crystal; system; method; remark; surface energy [J/m²]
(001) surface of antipolar orthorhombic (Pbca) HfO2; long axis a, with water at a chemical potential of -1.0 eV from a free molecule's energy at 0 K, lowest termination found; r²SCAN+rVV10; this method missed its lab check; 1.36